First-principles data

With r²SCAN, we obtain for Ac2ZnPtO6 (space group P21/c) a n(Ac 5f) per atom summed over filled states of 0.4, a normalized first moment of the occupied Ac 5f projected density of states about the VBM of -3.05 eV, a n(O 2p) per atom summed over filled states of 4.9 and a normalized first moment of the occupied O 2p projected density of states about the VBM of -2.88 eV.
Calculations on AuRbF4 (space group I4/mcm) with r²SCAN yield an elastic constant C11 of 26.0 GPa, an elastic constant C12 of 17.0 GPa, an elastic constant C13 of 22.1 GPa, an elastic constant C33 of 44.4 GPa, an elastic constant C44 of 10.3 GPa and an elastic constant C66 of 9.0 GPa.